Formula & Symmetry & Case & Functional & Remark & Highest optical phonon frequency at Γ [1/cm] \\
\hline
SnSiGe2 & P-4m2 & -1% uniaxial strain along [100] & GFN1-xTB (tight binding) & without LO-TO splitting & 340 \\
ordered In$_{0.75}$Ga$_{0.25}$P & Cm & in the unit cell of In$_3$GaAs$_4$ & PET-OMat-S (machine-learned potential) & without LO-TO splitting & 286 \\
ordered Zr$_{0.25}$Ti$_{1.75}$N & Amm2 & -3% [001] uniaxial strain & PET-MAD-S 1.6 (machine-learned potential) & without LO-TO splitting & 706 \\
Rb$_5$AgSe$_3$ & P-62m & - & PET-OMat-S (machine-learned potential) & without LO-TO splitting & 145 \\